Simulation summary

| Crystal | Space group | Case | Theory | Remark | Result |
|---|---|---|---|---|---|
| nickel disilicide | Fm-3m, cubic | cobalt-on-nickel substitution | r2SCAN | not checked against measurements; the real crystal may never be dilute in its defects | E_f − E_f,min for Co sites, Ni-rich limit bounded by zero native defect formation energy 0.00 eV; E_f − E_f,min for Co sites, Si-rich limit bounded by zero native defect formation energy 0.00 eV; E_f − E_f,min for Co sites at mid-range chemical potentials 0.00 eV |
| interstitially incorporated O2 molecule in underdense amorphous InGaZnO4 (density 5.24 g cm⁻³) | - | site: beside a void, form at q = 0: triplet O2, metal bonds: none on either O | HSE06 (relaxed in HSE06) | a learned potential made the glass; not checked against measurements, and a related check on crystals missed; one site in one model | transition level (0/2-) below Ec 0.14 eV; acceptor level (0/-) below Ec 0.07 eV; double acceptor level (-/2-) below Ec 0.21 eV |
| gaseous PH2(OEt)⁺ | - | doublet, cation of: ethoxyphosphine | ωB97X-D3(BJ) | - | ZPE 2.424 eV |
| zirconia | Pca21, orthorhombic | hydrogen-on-oxygen substitution, at the 4a Wyckoff position with 3 Zr + 1 O neighbours, average distance 2.23 Å | r2SCAN | - | dNN(H–Zr) at q = 0 2.07 Å; off-centre displacement of the H atom at charge 0 0.15 Å; dNN(H–Zr) at q = -1 2.05 Å; off-centre displacement of the H atom at charge -1 0.41 Å |
| otherwise clean Si(001)-(2×1) with a Ge top layer | - | reaction PH2* → PH* + H* (decomposition of an adsorbed fragment; the group's H moves to a surface Ge atom that is two bonds from its site, and its P atom bonds to a surface Ge atom that is two bonds from its site) at the two atoms of one dimer (Ge-PH2 and Ge-H), lateral cell area of 2.36 nm² | RPBE//r²SCAN+rVV10 | r2SCAN+rVV10 missed its lab check on barriers; a spin crossing wasn't calculated; a state with two lone dangling bonds may have a lower, spin-polarized form | forward reaction barrier, Ea,fwd 1.36 eV; reverse activation energy 0.64 eV |
| the gas-phase dissociative ionization e⁻ + AsMe2(SMe) → AsMe(SMe)⁺ + CH3 + 2 e⁻ | - | - | B2GP-PLYP-D3(BJ)//ωB97X-D3(BJ) | not checked against measurements | thermochemical threshold at 0 K 9.58 eV |
| ThCr2Si2-type ScCo2Si2 | - | - | RPBE + Boltzmann transport | the same calculation in r2SCAN missed its lab check | a-axis electron mean free path at 295 K, ρλ/ρph 7.36 nm; electron mean free path λ along c at 295 K, from the ρλ product and the phonon-limited resistivity 9.32 nm; electron mean free path along [100], weighted by contribution to the current, at 295 K 8.62 nm; c-axis electron mean free path at 295 K (current-weighted average) 9.61 nm |
| wurtzite gallium nitride | - | antisite gallium on the nitrogen sublattice, charge +3, spin 1/2, about Cs symmetry, nucleus: Ga with 4 N at 1.92 to 1.96 Å, 4.63 Å from the atom with the most spin, mean of 2 alike | PBEsol on HSE06 geometries | this charge is never the stable one; the isotropic part lacks core polarization | ⁶⁹Ga isotropic hyperfine coupling 31.7 MHz; dipolar hyperfine coupling T(⁶⁹Ga) (A∥ = A_iso + 2T) 4.35 MHz |
| gaseous TiCpMe2 | - | name: (cyclopentadienyl)dimethyltitanium | ωB97X-D3(BJ) | - | shortest distance from the central titanium atom to a ligand carbon atom 2.106 Å; longest Ti(center)–C(ligand) distance 2.380 Å; θ_C-Ti-C 115 degrees; C–Ti–Cg angle (Cg = Cp ring centroid) 122 degrees |
| glassy Ga2O3 | - | Ga atom (bonded to 5 O at 1.83 to 2.13 Å), quenched, defect-free, sample ID 1 | HSE06 on r²SCAN geometries | such values missed their lab check; a learned potential made the glass | ⁷¹Ga quadrupole coupling constant (C_Q) -18.6 MHz |
| the gas-phase ligand exchange Al(CH3CH(CH3)O)(CH3)2 + Si2H6 → AlH(CH3CH(CH3)O)(CH3) + CH3SiH2SiH3 | - | - | ωB97M-V//ωB97X-D3(BJ) | - | Eckart tunneling correction factor for the highest transition state at 100 °C 1.1; Eckart tunneling correction factor for the highest transition state at 200 °C 1.1; Eckart tunneling correction factor for the highest transition state at 300 °C 1; Eckart tunneling correction factor for the highest transition state at 400 °C 1 |
| silicon carbide | P63mc, hexagonal | (0001) 1SSF(4,2), 6H polytype, Zhdanov notation read towards the Si face, 3% tensile strain normal to the plane, work against the constant normal stress included | LDA on r²SCAN geometries | - | fault-induced potential step ΔV (electron potential energy), crossing towards the cation face 0.000 eV |
| bare TiN(100) | - | reaction ZrCl4 → ZrCl3* + Cl* (dissociative adsorption), 1.16 nm² cell | transition-state theory on r²SCAN+rVV10 | this method missed its lab check on barriers | log10 k_ads→TS (k in s⁻¹) at 100 °C -6.9; log10 k_ads→TS (k in s⁻¹) at 200 °C -2.6; log10 k_ads→TS (k in s⁻¹) at 300 °C 0.2; log10 k_ads→TS (k in s⁻¹) at 400 °C 2.1 |
| β-silicon nitride | - | complex of a vacancy on the nitrogen sublattice and a germanium-on-silicon substitution, N sublattice position coordinated by 3 Si atoms, mean separation 1.74 Å, total spin magnetization 1 μB (charge state -2), 0 μB (charge state -3), metastable state of the -2 defect | r2SCAN | it has rearranged away from the named sites; such values missed their lab check | Franck–Condon relaxation energy in charge state -2 after a vertical transition from charge state -3 1.01 eV; HR factor, q = -2, starting at the q = -3 geometry 26; effective phonon energy ħΩ in charge state -2, along the -2/-3 configuration coordinate 33 meV; Franck–Condon relaxation energy in charge state -3 after a vertical transition from charge state -2 1.04 eV; HR factor, q = -3, starting at the q = -2 geometry 26; effective phonon energy ħΩ in charge state -3, along the -2/-3 configuration coordinate 34 meV |
| Co at the Σ5 (210)[001] symmetric tilt grain boundary in fcc Cu | - | sitting substitutionally on Cu positions, solute excess counted as 1.17 solute atoms per nm² | r²SCAN + Landauer transport | this method missed its lab check on pure metals' clean boundaries; the solute hardly binds there; the solute's site lies off the boundary plane; the functionals differ widely on the added resistance; what a magnetic solute adds depends strongly on the functional; may not be converged | specific resistance, ↑ spin channel only 0.286 fΩ m²; spin-down RA product 0.360 fΩ m² |
| fluorinated monoclinic HfO2(-111) surface at a F coverage of 18.3 nm⁻² | - | reaction HfCl2* + 2 F* → Hf vacancy + HfF2Cl2(g) at a top Hf atom (originally bonded to already come out onto the surface, 6.3 Å from its site, and has 6 F), reconstructed surface, 1.31 nm² cell | RPBE//r²SCAN+rVV10 | not checked against measurements; the surface has many rebuilt forms, and lower ones may exist; the surface is metastable, as it has a lower form | energy cost of releasing the etch product from the surface into the gas phase 0.85 eV |
| CF3CHO* → CF3CO* + H* on Ir(211) | - | - | r²SCAN+rVV10//rev-vdW-DF2 | not checked against measurements | ΔEr (each adsorbed species calculated separately) -0.65 eV |
| hafnium oxide | Pca21, orthorhombic | sodium interstitial | r2SCAN | - | Bader charge of the Na atom in charge state +1 0.81 e |
| amorphous SiO2 with a surface OH density of 4.1 nm⁻² | - | C atom (in C4H11O3Si; bonded to 3 H and C; one of 2 alike) of the adsorbed product of the step O-Si(OEt)3* + H2O → O-Si(OH)(OEt)2* + EtOH (earlier: Si(OEt)4 binds at O-H and loses OEt as EtOH), surface coverage 0.69 nm⁻² | r²SCAN ΔSCF on r²SCAN+rVV10 geometries | not checked against measurements; one small patch, and a learned potential made the glass; the surface is metastable, as it has a lower form; the product may have lower forms | core-level C 1s binding-energy shift (relative to C bonded to 3 H and C in gaseous Si(OEt)4) 0.08 eV; initial-state part of the C 1s shift (relative to C bonded to 3 H and C in gaseous Si(OEt)4) 0.47 eV; final-state (screening) part of the C 1s shift (relative to C bonded to 3 H and C in gaseous Si(OEt)4) -0.39 eV |
| In-Zn-O in the amorphous phase (In:Zn at. ratio 5:1) | - | O atom (bonded to 3 In and 1 Zn; 2.59 Å from the defect) at an O vacancy holding one H (charge +1; as H on metal; the missing O was bonded to 4 In and 1 Zn; nearest metals Zn at 1.9 Å, In at 2.4 Å, In at 2.6 Å, In at 2.8 Å and In at 2.8 Å) | LAK on r²SCAN geometries | such values missed their lab check; a learned potential made the glass | ¹⁷O C_Q 3.35 MHz |
| gas-phase reaction [GaFCl2]2 → 2 GaFCl2 | - | - | a collision-limit estimate on r²SCAN-D4//PBE0-D3(BJ) | not checked against measurements | log₁₀ of the upper-bound high-pressure-limit rate coefficient in s⁻¹ at 200 °C 1.7; log₁₀ of the upper-bound high-pressure-limit rate coefficient in s⁻¹ at 300 °C 4.9; log₁₀ of the upper-bound high-pressure-limit rate coefficient in s⁻¹ at 400 °C 7.1 |
| amorphous SiBCN with 8% H (modelled as Si28B24N54C8H10) | - | one H2 molecule | transition-state theory on PBE0-D3(BJ) on r²SCAN+rVV10 geometries | not checked against measurements; the glass is a bond-switching model; for the intact gas, which may also react with the glass; uncertain by an order of magnitude or more; a real film may be far more permeable | median log10 gas permeability over 5 cells (mol·m⁻¹·s⁻¹·Pa⁻¹, dilute limit, 25 °C) -19.3; median log10 gas permeability over 5 cells (mol·m⁻¹·s⁻¹·Pa⁻¹, dilute limit, 200 °C) -17.0; median log10 gas permeability over 5 cells (mol·m⁻¹·s⁻¹·Pa⁻¹, dilute limit, 400 °C) -15.8 |
| W vacancy in a stack of orthorhombic Hf0.5Zr0.5O2 between W(001) electrodes | - | in the interfacial atomic layer of the electrode at interface 1, 2 Hf and 8 W nearest neighbours, areal density 7.5×10¹³ cm⁻² | PBEsol | one site in one model; the defect moves or rebonds away from this site; not checked against measurements | formation energy at the electrode's Fermi level (against bcc W) 0.75 eV |
| CF4 on Mo(110) | - | - | detailed balance with unit sticking on rev-vdW-DF2 | this method missed its lab check on binding energies | log10(kd/s⁻¹) for desorption at 200 °C 13.6; log10(kd/s⁻¹) for desorption at 300 °C 13.6; log10(kd/s⁻¹) for desorption at 400 °C 13.6 |
| free-standing pristine monolayer h-BN | - | - | r²SCAN+rVV10 | - | E_HOMO − E_vac -6.04 eV; vacuum-referenced LUMO energy -0.83 eV |
| MgCl2(10-14) surface | - | reaction Mg(CH3CN)* + 2 Cl* → Mg vacancy + MgCl2(CH3CN)(g) at a top Mg atom (originally bonded to 5 Cl), A = 1.56 nm² per surface cell | HSE06-D3(BJ)//r²SCAN+rVV10 | not checked against measurements | energy cost of releasing the etch product from the surface into the gas phase 3.27 eV |
| cubic cadmium sulfide | F-43m, cubic | aluminum-on-cadmium substitution | HSE06 | a further charge may be stable; this method missed its lab check | highest stable charge q 1 e; minimum stable charge q_min 0.00 e |
| CHOH on CO/Rh(111) at a precoverage of 6.0 CO/nm² | - | lateral cell area: 1.01 nm² | optB88-vdW//rev-vdW-DF2 | the same calculation in rev-vdW-DF2 missed its lab check on clean surfaces | energy of formation from CH4(g), H2O(g) and H2(g) 1.01 eV; adsorption energy difference from the bare surface (positive if weaker) -0.20 eV |
| the reaction MoO(OH)Br2* + H* → MoOBr2* + H2O* on Mo/N-terminated β-Mo2N(001) | - | - | optB88-vdW//rev-vdW-DF2 | this method puts whole depositions too far uphill | ΔEr (each adsorbed species calculated separately) 1.52 eV |
| amorphous phase of In-Ga-Zn-O with 1:1:4 cation stoichiometry | - | O atom (of a hydroxyl; neighbours Zn at 2.05 Å (which has 4 O), Zn at 2.05 Å (4 O), Zn at 2.15 Å (4 O); H at 0.987 Å; 0.99 Å from the defect) at interstitial H (charge +1; as a hydroxyl; nearest metals Zn at 2.5 Å, Zn at 2.5 Å, Zn at 2.6 Å, Zn at 2.7 Å and Ga at 3.2 Å), 1 eV broadening, energies calibrated against the measured ZnO peak | r²SCAN with a full core hole | such values missed their lab check; a learned potential made the glass | O K-edge absorption onset at a cross section of 0.25 Mb 533.59 eV; center of mass of the O K-edge XAS spectrum between 528 and 548 eV 539.23 eV; photon energy of the 1st of 3 absorption maxima at the oxygen K edge 537.0 eV; O K-edge absorption peak energy (2nd of 3 peaks) 539.0 eV; O K-edge absorption peak energy (3rd of 3 peaks) 542.6 eV |
| Ru substituting for Rh at the Σ3 (111)[1-10] symmetric tilt grain boundary in CsCl-type RhAl | - | substituting on the most open Rh site, one solute atom per 0.61 nm² | r2SCAN | not checked against measurements | solute segregation energy, referenced to a substitutional site in bulk RhAl (negative values favour segregation) 0.28 eV |
| isolated Ga atom on substrate-free single-layer h-BN with a 21.8° misorientation tilt boundary of pentagons and heptagons having homonuclear B-B bonds | - | adsorbed from above, 96-atom sheet supercell | HSE06+rVV10 on r²SCAN+rVV10 geometries | the cell has a second, opposite boundary | highest occupied eigenvalue aligned to the electrostatic vacuum potential on the atom's side -3.96 eV; lowest unoccupied molecular orbital (LUMO) energy with respect to the vacuum on the atom's side of the sheet -2.54 eV |